According to DFT (PBEsol), Bi incorporated on the Ta sublattice (Bi_Ta) in C₃Nb₂Ta in P2/m, No. 10 (substituted fraction x = 1/4) has a lattice parameter along the a axis of 5.530 Å, a b of 3.195 Å, a c-axis lattice parameter of 7.750 Å, a mean distance between the dopant and its 6 nearest neighbours of 2.349 Å and a volumetric strain based on volume per atom of 3.824 %.